{"compound": "Ag₄Al", "space_group": "R3̄m", "method": "DFT (LDA)", "mean atomic volume [A^3/atom]": 16.0}
{"compound": "CaIn₂Sb", "space_group": "P4/mmm", "method": "rev-vdW-DF2", "density of states within about 0.2 eV of the Fermi energy [states/eV per atom]": 0.426}
{"compound": "4Hc-TaSe₂", "method": "BEEF-vdW", "density of states within about 0.4 eV of the Fermi energy [states/eV per atom]": 0.660}
{"compound": "LuMn₂Sn₂", "space_group": "I4/mmm", "system": "biaxially strained by -4.5% in the (100) plane", "method": "rev-vdW-DF2", "remark": "not the ground state", "density of states within about 0.2 eV of the Fermi energy [states/eV per atom]": 1.093, "maximum spin magnetic moment on a single atom [μB]": 2.778}
{"compound": "ordered Ta₀.₂Nb₀.₈Ru", "space_group": "P2/m", "method": "PET-OMat-S (machine-learned potential)", "compression modulus [GPa]": 229}
{"compound": "Hf₃Ge₂", "space_group": "P4/mbm", "system": "biaxially strained by -1.2% in the (001) plane", "experiment": "unstrained Hf3Ge2 (U3Si2 type, P4/mbm): a = 7.06, c = 3.72 Å", "method": "DFT-r2SCAN", "lattice parameter a [Å]": 7.030, "cell parameter along the c axis [Å]": 3.739, "crystallographic density D_x [g/cm3]": 12.23, "mean nearest-neighbour distance [Å]": 2.676, "minimum first-shell coordination distance d_min of Ge [Å]": 2.589, "d_max from Ge to its first coordination shell [Å]": 2.837}
{"compound": "inverse spinel Mg₂TiO₄", "space_group": "Imma", "method": "DFT-r2SCAN", "average electron effective mass [m_0]": 1.54}
{"compound": "FeAg₂CuO₄", "space_group": "P2/m", "method": "DFT-HSE06", "remark": "doubtful", "net magnetization [μB/atom]": 0.12}
{"compound": "Mg3Pd4In2", "space_group": "P-3m1", "method": "DFT (LDA)", "remark": "doubtful: it includes the strain energy of another functional's geometry", "E_f [eV per atom]": -0.63}
{"compound": "LaMnRuP₂", "space_group": "I4̄m2", "method": "vdW-DF-C09", "density of states within about 0.4 eV of the Fermi energy [states/eV per atom]": 0.709}
{"compound": "HfRh₄Ag₂Si", "space_group": "P4/mmm", "system": "using the HfRh₄Zn₂Si cell parameters", "method": "DFT-HSE06", "density of states within about 0.2 eV of the Fermi energy [states/eV per atom]": 0.349, "Voigt–Reuss–Hill shear modulus [GPa]": 69.10, "Hill-averaged Young's modulus [GPa]": 191.7, "stiffness matrix element C11 [GPa]": 372.9, "stiffness matrix element C12 [GPa]": 202.6, "stiffness matrix element C13 [GPa]": 269.6}
{"compound": "Ti₂CoCuAl₄", "space_group": "R3̄m", "method": "DFT-PBEsol", "density of states within about 0.2 eV of the Fermi energy [states/eV per atom]": 0.837}